DFT results

monoclinic TiHfSe3 in P21/m, #11 | GGA-PBEsol | Se–neighbour distance averaged over the 3 closest atoms 2.600 Å
Y2SnGe in Amm2, 3 + 3 superlattice | r²SCAN | Sn–neighbour distance averaged over the 9 closest atoms 3.122 Å
orthorhombic Al4N2PAs in Amm2, #38 | r²SCAN | density of states within about 0.4 eV of the Fermi energy 0.099 states/eV per atom
CuBSeS in P-4, 2 + 2 superlattice | B3LYP | absorption edge at α = 10 μm⁻¹ 4.150 eV | R at 589 nm 22.20 % | RI at 589 nm 2.781 | extinction coefficient κ (λ = 589 nm) 0.000 | RI at 193 nm 2.425 | extinction coefficient κ (λ = 193 nm) 1.882
hexagonal Al2SbAs in P-6m2, #187, (1,1) superlattice | HSE | density of states within about 0.4 eV of the Fermi energy 0.288 states/eV per atom
cubic AlNiPdTi in F-43m, #216 | MACE-MPA-0 (machine-learned potential) | formation enthalpy -0.65 eV per atom
3R-molybdenum diselenide | DFT-LDA (remark: doubtful: it includes the strain energy of another functional's geometry) | formation enthalpy -0.72 eV per atom [measured: MoSe2 (P63/mmc): formation enthalpy -234.4 kJ/mol (298 K, fluorine combustion calorimetry)]
Ni3Si in Pm-3m | r²SCAN | calculated energy gap 0.00 eV [measured: band gap 0 eV (metallic, no gap)]